Simulation summary

PBEsol predicts that Al3InS2Se4 (#1) has an electron effective mass m* of 0.22 m_e. r2SCAN+rVV10 gives VCr3 (#71) a density of states within about 0.4 eV of the Fermi energy of 0.573 states/eV per atom.